Simulation summary

HSE06 on r2SCAN geometries gives a Ga atom (bonded to 4 O; 3.65 Å from the defect) at an O vacancy holding one H (charge -1; as H on metal; the missing O was bonded to 1 In and 2 Ga; nearest metals Ga at 1.6 Å, Ga at 2.0 Å, In at 2.2 Å, Ga at 3.3 Å and Ga at 3.3 Å) in amorphous In-Ga oxide (In:Ga = 1:5) (remark: such values missed their lab check; a learned potential made the glass; metals trap two of the electrons, and in HSE06 such forms are almost never as stable as charge +1) a C_Q(⁷¹Ga) of 8.3 MHz.
HSE06 on r2SCAN geometries predicts that a Ga atom (bonded to 4 O; to 5 O without the defect; 2.26 Å from the defect) at interstitial H (charge -1; as a hydroxyl; nearest metals Ga at 2.3 Å, In at 2.4 Å, In at 2.5 Å, In at 2.7 Å and In at 2.8 Å) in amorphous oxide of In and Ga in the atomic ratio 2:1 (remark: such values missed their lab check; a learned potential made the glass; it may ionize in a larger cell; metals trap two of the electrons, and in HSE06 such forms are almost never as stable as charge +1) has a C_Q(⁷¹Ga) of 9.8 MHz.
HSE06 on r2SCAN geometries gives a Ga atom (bonded to 4 O; 3.85 Å from the defect) at an O vacancy (charge +2; the missing O was bonded to 3 Ga; nearest metals Ga at 1.7 Å, Ga at 2.4 Å, Ga at 2.7 Å, Ga at 2.9 Å and Ga at 3.2 Å) in amorphous oxide of Ga and Zn in the atomic ratio 5:1 (remark: such values missed their lab check; a learned potential made the glass) a C_Q(⁷¹Ga) of 26.4 MHz.
HSE06 on r2SCAN geometries gives a Ga atom (neighbours O at 1.84, 1.87, 1.88 and 1.88 Å; nearest metal Zn at 2.87 Å; 2.49 Å from the defect) at interstitial H (charge +1; as a hydroxyl; nearest metals Zn at 2.3 Å, Zn at 2.4 Å, Ga at 2.5 Å, Zn at 2.8 Å and Zn at 3.0 Å) in amorphous oxide of Ga and Zn in the atomic ratio 1:2 (remark: such values missed their lab check; a learned potential made the glass; the sign means little, as η is near 1) a C_Q(⁷¹Ga) of -13.5 MHz and a quadrupolar asymmetry of 0.97.
HSE06 on r2SCAN geometries predicts that a Ga atom (with a share of the trapped electrons; neighbours O at 1.83, 1.94 and 1.98 Å; nearest metal In at 2.72 Å; 3.02 Å from the defect) at an O vacancy (charge 0; the missing O was bonded to 2 In, 1 Ga and 1 Zn; nearest metals In at 2.3 Å, In at 2.4 Å, Zn at 2.5 Å, Ga at 3.0 Å and Zn at 3.2 Å) in a-InGaZnO (In:Ga:Zn = 2:1:3) (remark: such values missed their lab check; a learned potential made the glass) has a C_Q(⁷¹Ga) of 26.0 MHz and a quadrupolar asymmetry of 0.85.
LAK on r2SCAN geometries predicts that a Ga atom (bonded to 4 O; 2.25 Å from the defect) at interstitial H (charge -1; as a hydroxyl; nearest metals Ga at 2.2 Å, Zn at 2.3 Å, In at 2.4 Å, In at 3.0 Å and In at 3.0 Å) in a-InGaZnO (In:Ga:Zn = 2:1:1) (remark: such values missed their lab check; a learned potential made the glass; it may ionize in a larger cell; metals trap two of the electrons, and in HSE06 such forms are almost never as stable as charge +1) has a C_Q(⁷¹Ga) of 27.5 MHz.
HSE06 on r2SCAN geometries gives a Ga atom (bonded to 4 O; 3.97 Å from the defect) at interstitial H (charge -1; as a hydroxyl; nearest metals Ga at 2.4 Å, In at 2.8 Å, In at 3.0 Å, In at 3.2 Å and Ga at 3.2 Å) in amorphous In-Ga-Zn oxide (In:Ga:Zn = 3:2:1) (remark: such values missed their lab check; a learned potential made the glass; it may ionize in a larger cell; metals trap two of the electrons, and in HSE06 such forms are almost never as stable as charge +1; includes a lasting rearrangement of the glass) a C_Q(⁷¹Ga) of 16.5 MHz.
HSE06 on r2SCAN geometries gives a Ga atom (bonded to 4 O; 2.46 Å from the defect) at interstitial H (charge +1; as a hydroxyl; nearest metals Ga at 2.5 Å, Zn at 2.5 Å, Zn at 2.6 Å, In at 2.8 Å and Ga at 3.0 Å) in a-InGaZnO (In:Ga:Zn = 1:2:1) (remark: such values missed their lab check; a learned potential made the glass) a C_Q(⁷¹Ga) of 18.0 MHz.
r2SCAN with semicore states predicts that a Ga atom (bonded to 4 O at 1.79 to 1.92 Å) in amorphous oxide of Ga and Zn in the atomic ratio 1:1 (sample 6, generated by quenching, no defect introduced) (remark: such values missed their lab check; a learned potential made the glass) has a C_Q(⁷¹Ga) of -27.4 MHz.
HSE06 on r2SCAN geometries predicts that a Ga atom (bonded to 4 O; 2.91 Å from the defect) at an O vacancy holding one H (charge -1; as H on metal; the missing O was bonded to 1 In and 2 Ga; nearest metals Ga at 1.7 Å, In at 1.8 Å, Ga at 2.1 Å, Ga at 3.0 Å and Ga at 3.5 Å) in a-InGaZnO (In:Ga:Zn = 2:3:1) (remark: such values missed their lab check; a learned potential made the glass; the structure isn't a minimum in HSE06; metals trap two of the electrons, and in HSE06 such forms are almost never as stable as charge +1; includes a lasting rearrangement of the glass) has a C_Q(⁷¹Ga) of 20.1 MHz.
r2SCAN gives a Ga atom (bonded to 4 O; 3.71 Å from the defect) at an O vacancy with one H 2.3 Å away (charge -1; as H on metal; the missing O was bonded to 2 Ga and 1 Zn; the metals nearest to the vacant site are Ga at 1.6 Å, Ga at 1.8 Å, Zn at 2.5 Å, Zn at 2.9 Å and Zn at 3.3 Å) in amorphous oxide of Ga and Zn in the atomic ratio 1:5 (remark: such values missed their lab check; a learned potential made the glass; metals trap two of the electrons, and in HSE06 such forms are almost never as stable as charge +1) a C_Q(⁷¹Ga) of 12.2 MHz and a quadrupolar asymmetry of 0.23.
LAK on r2SCAN geometries gives a Ga atom (bonded to 4 O; 3.96 Å from the defect) at an O vacancy (charge 0; the missing O was bonded to 2 Ga; nearest metals Ga at 1.7 Å, Ga at 1.7 Å, Zn at 2.7 Å, Ga at 2.9 Å and Zn at 3.1 Å) in a-InGaZnO (In:Ga:Zn = 1:4:1) (remark: such values missed their lab check; a learned potential made the glass) a C_Q(⁷¹Ga) of 8.6 MHz.